{"formula": "BeSe2Zn", "sg": "P3m1", "xc": "HSE06@PBE", "calculated smallest direct gap [eV]": 3.351}